First-principles data

formula, space group, system, theory, remark, energy of formation [eV/atom]
MnFe₄Ni₅, P4/m, -, BLYP, doubtful: it includes the strain energy of another functional's geometry, -0.05
ZrCr2Al4, I4/mmm, -, r2SCAN, -, -0.22
Fe₃GaSi₂, P6/mmm, -, r2SCAN, doubtful: it includes the strain energy of another functional's geometry, -0.18
SnPt₂S₂Se₄, C2/m, "2D sheet, 1-layer slab", optB86b-vdW, doubtful: it includes the strain energy of another functional's geometry, -0.35
In₅Sb₂PS₃, Pmm2, -, PBEsol, -, -0.25
Mg₄RhCu, I422, -, rMS-RPBEl, doubtful: it includes the strain energy of another functional's geometry, -0.27
CdSnSCl₂, Cmcm, -, rVV10, -, -1.05
LaScV₂O₈, I4̄m2, -, r2SCAN, -, -3.19